First-principles data

At the DFT-LDA level, ReI3 (No. 11) (remark: doubtful: it includes the strain energy of another functional's geometry) shows a formation energy from the elements of -0.42 eV/atom. When ReI3 (phase not stated) is measured, the formation enthalpy is -10 kJ/mol (single crystal, 298 K). At the WC level, TaWC (No. 164) shows a formation energy from the elements of -0.35 eV/atom. According to r2SCAN+D3(BJ), TaSn2Se6 (No. 12) has a formation energy from the elements of -0.56 eV/atom. According to r²SCAN, Sr3VPO8 (No. 160) has a formation energy from the elements of -3.17 eV/atom. At the r2SCAN+D3(BJ) level, Nb2Te (No. 129) shows a formation energy from the elements of -0.34 eV/atom. At the PET-OMat-S (machine-learned potential) level, IrRhGa8Al2 (I422) shows a formation energy from the elements of -0.35 eV/atom. According to GGA-PBEsol, CaNi4Ga6 (No. 187) has a formation energy from the elements of -0.44 eV/atom. At the PET-MAD-S 1.6 (machine-learned potential) level, Cu15In4 (No. 123) shows a formation energy from the elements of 0.08 eV/atom. At the PET-OMat-S (machine-learned potential) level, TiMoGe (No. 62) shows a formation energy from the elements of -0.47 eV/atom. At the SOGGA level, Sc3IrRhCu (C2/m) (remark: doubtful: it includes the strain energy of another functional's geometry) shows a formation energy from the elements of -0.72 eV/atom. According to LAK, Al5As3Se3 (No. 25) has a formation energy from the elements of -0.75 eV/atom. At the MACE-MPA-0 (machine-learned potential) level, Sc4HfN4 (No. 166) shows a formation energy from the elements of -1.76 eV/atom. According to PBEsol+D3, BiInO3 (No. 62) (remark: doubtful: it includes the strain energy of another functional's geometry) has a formation energy from the elements of -1.49 eV/atom. According to HSE, TaNbW2 (No. 225) (remark: doubtful: it includes the strain energy of another functional's geometry) has a formation energy from the elements of -0.06 eV/atom. According to N12, Ba2LuWO6 (No. 225) (remark: doubtful: it includes the strain energy of another functional's geometry) has a formation energy from the elements of -2.82 eV/atom. At the HSE level, Li2BaSiTe4 (No. 121) shows a formation energy from the elements of -1.04 eV/atom. At the HSE level, SrCa2Zn2 (P4/mbm) shows a formation energy from the elements of -0.13 eV/atom. According to PET-MAD-S 1.6 (machine-learned potential), ScZr2Zn6 (No. 191) has a formation energy from the elements of -0.39 eV/atom. At the MACE-MPA-0 (machine-learned potential) level, YAu2Al2 (I4/mmm) shows a formation energy from the elements of -0.71 eV/atom. At the MACE-MPA-0 (machine-learned potential) level, Ta2WB6 (No. 166) shows a formation energy from the elements of -0.50 eV/atom. According to r²SCAN, Co5Pt2Ni (No. 160) has a formation energy from the elements of 0.03 eV/atom. At the r²SCAN level, MgCd2Y3Cu3 (No. 38) shows a formation energy from the elements of -0.31 eV/atom. According to OFR2, BaSr (No. 164) (remark: doubtful: it includes the strain energy of another functional's geometry) has a formation energy from the elements of 0.03 eV/atom. At the vdW-DF3-opt2 level, Sn2Ge6Se3Te5 (No. 6) shows a formation energy from the elements of -0.19 eV/atom.